compound, space group, case, method, energy of formation [eV]
TiAl5, Cmmm, "neutral Al vacancy (site 1 of 3), 36-atom cell, Al-rich", PET-OMat-S (machine-learned potential), 1.23